| formula | space group | system | method | remark | result |
|---|---|---|---|---|---|
| CHNH(ads) → CH(ads) + NH(ads) on Si-terminated t-MoSi2(112) | - | - | harmonic transition-state theory on optB88-vdW//rev-vdW-DF2 | the same calculation in rev-vdW-DF2 missed its lab check on barriers | log10 k_f(200 °C) in s⁻¹ 5.6; log10 k_f(300 °C) in s⁻¹ 6.9; log10 k_f(400 °C) in s⁻¹ 7.8 |
| MgO | Fm-3m | silver on the magnesium site (Ag(Mg)), in the q = -1 charge state | DFT-PBEsol | - | diagonal element of the isotropic on-site force-constant matrix of Ag 7.9 eV/Å² |
| GaCl3/β-Si3N4(0001) adsorption system with site densities of 6.0 per nm² for NH2 and 6.0 per nm² for NH | - | undissociated, 0.67 molecules/nm² | r2SCAN+rVV10 | - | distortion energy of the surface on adsorption 0.62 eV; adsorbate strain energy (distortion/interaction analysis) 0.58 eV; interaction energy of the deformed adsorbate and surface -3.30 eV; nonlocal dispersion component of E_ads -0.33 eV; adsorption-induced change in zero-point energy 0.02 eV; highest harmonic ν̃ of the adsorbate 399 cm-1 |
| α-quartz SiO2 | P3221 | C on Si's site, net spin 1 μB at charge +1 and 0 μB at charge 0 | HISS | one vibration describes it poorly; the carrier changes its orbital on the way; from an extrapolated curve; such barriers missed their lab check, and real ones can be far lower | classical hole capture barrier at charge 0 from the configuration coordinate diagram 0.38 eV; ΔE_b for h⁺ capture (Marcus), initial charge state 0 0.18 eV |
| clean Si(001)-2×1 | - | reaction Si3H8(g) → Si3H7* + H* (dissociative adsorption) at neighbouring atoms of two dimers in one row (bare Si and bare Si), 2.36 nm² cell | RPBE//r2SCAN+rVV10 | r2SCAN+rVV10 missed its lab check on barriers | activation barrier relative to the adsorbed state 0.27 eV; TS energy vs. separated reactants 0.45 eV; overall energy barrier (largest rise from any state to a later one) 0.45 eV |
| clean TiN(100) | - | reaction Ru(dmbd)(CO)3 → Ru(dmbd)(CO)2* + CO* (Ru(dmbd)(CO)3 = tricarbonyl(2,3-dimethylbutadiene)ruthenium) at a full inhibitor layer of pyridine (bound by pyridine → C5H4N* + ½ H2; 4.5 per nm²), less one molecule per cell,, lateral cell area 1.78 nm², under 10 Pa of gas | transition-state theory on rev-vdW-DF2//r2SCAN+rVV10 | not checked against measurements; its electronic state is in doubt; with estimated vibrations | Arrhenius activation energy for reaction from the adsorbed state (250 °C) 1.53 eV; log10(k/s⁻¹) from the adsorbed state at 250 °C -3.0; log10(forward TOF / s⁻¹) at 250 °C, without the back reaction -14.5 |
| amorphous InGaZnO4 | - | H atom (neighbours In at 1.81 Å (which has 4 O), In at 2.02 Å (5 O); nearest O at 2.61 and 2.71 Å) at interstitial H (charge -1; as H on metal; nearest metals In at 1.8 Å, In at 2.0 Å, Ga at 3.0 Å, Ga at 3.0 Å and In at 3.1 Å) | LAK on r2SCAN geometries | such values missed their lab check, which had only other elements; a learned potential made the glass; usually not the lowest form at this charge; includes a lasting rearrangement of the glass | ²H quadrupolar coupling constant (C_Q) 0.058 MHz; asymmetry parameter of the nuclear quadrupole interaction 0.35 |
| gaseous Cr(OH) | - | name: hydroxochromium | binary-encounter-Bethe (BEB) theory on Hartree-Fock orbitals with an ωB97M-V threshold | not checked against measurements; Hartree-Fock's electronic state may differ from DFT's | total electron-impact ionization cross section at 50 eV 5.29 Å²; total electron-impact ionization cross section at 70 eV 5.57 Å²; total electron-impact ionization cross section at 100 eV 5.54 Å²; total electron-impact ionization cross section at 200 eV 4.68 Å²; total electron-impact ionization cross section at 500 eV 2.95 Å²; total electron-impact ionization cross section at 1000 eV 1.85 Å² |
| hydrogenated amorphous silicon carbide (SiC:H) with 42% H (modelled as Si40C44H60) | - | one HF molecule | transition-state theory on PBE0-D3(BJ) on r2SCAN+rVV10 geometries | not checked against measurements; the glass is a bond-switching model; uncertain by an order of magnitude or more; a real film may be far more permeable | base-10 logarithm of the dilute-gas permeability P in mol/(m s Pa) at 200 °C, median across 5 cells -23.3; base-10 logarithm of the dilute-gas permeability P in mol/(m s Pa) at 400 °C, median across 5 cells -20.7 |
| Cu_1 on Ir(110) | - | - | transition-state theory on PBEsol | the same calculation in r2SCAN+rVV10 missed its lab check on barriers | jump rate per path along the easiest diffusion direction at 25 °C 16 s⁻¹; jump rate per path along the easiest diffusion direction at 100 °C 2900 s⁻¹; jump rate per path along the easiest diffusion direction at 250 °C 1.1e+06 s⁻¹; jump rate per path along the easiest diffusion direction at 400 °C 2.9e+07 s⁻¹ |
| reaction Co(tmeda)Cl2(g) + 3 SiH2Cl2(g) → CoSi2(s) + tmeda(g) + SiCl2(g) + 6 HCl(g) | - | tmeda: tetramethylethylenediamine | ωB97M(2) with measured sublimation enthalpies and rev-vdW-DF2's formation energy of the solid | the same calculation in ωB97M-V missed its lab check | 298 K reaction enthalpy 4.43 eV |
| gas-phase reaction GeEt4 → GeEt3 + Et | - | - | a collision-limit estimate on ωB97M-V//PBE0-D3(BJ) | not checked against measurements | log10 of an upper bound on the high-pressure rate constant in s⁻¹ at 200 °C -14.5; log10 of an upper bound on the high-pressure rate constant in s⁻¹ at 300 °C -8.3; log10 of an upper bound on the high-pressure rate constant in s⁻¹ at 400 °C -4.0 |